DFT results

PBEsol predicts that a two-dimensional crystal of Ta3Se4S2 (remark: doubtful: the cell and its end members may not have kept one structure) has an enthalpy of mixing from the two-dimensional end members TaS2 and TaSe2 of the same structure type of -1.213 meV/atom. PBE predicts that a two-dimensional crystal of Ta3SeS5 (remark: doubtful: the cell and its end members may not have kept one structure) has an enthalpy of mixing from the two-dimensional end members TaS2 and TaSe2 of the same structure type of -1.310 meV/atom. PBE predicts that a two-dimensional crystal of Ta3Se5S (remark: doubtful: the cell and its end members may not have kept one structure) has an enthalpy of mixing from the two-dimensional end members TaS2 and TaSe2 of the same structure type of -1.246 meV/atom.